Calculated properties

GeIn (Pm3̄m, no. 221)
functional: PBEsol
density of states within about 0.2 eV of the Fermi level: 0.491 states/eV per atom
mean Fermi velocity: 12.39 10⁵ m/s
Drude plasma energy (mean over directions): 10.53 eV
resistivity times mean free path, ρλ (mean over directions): 6.192 10⁻¹⁶ Ω m²

AuCu3-type Pt₃Lu
functional: PBEsol
electron-phonon coupling constant λ: 0.278
electrons' mean free path at 300 K: 10.43 nm

LiLa (P4/mmm, no. 123)
functional: PBE
volume: 29.4 Å³/atom

AgInSe₂ (silver indium selenide) (R3̄m, no. 166), on the lattice of NaInSe2
functional: r²SCAN+D4
theoretical band gap: 0.00 eV
expt.: unstrained AgInSe2 (I-42d): band gap 1.18 eV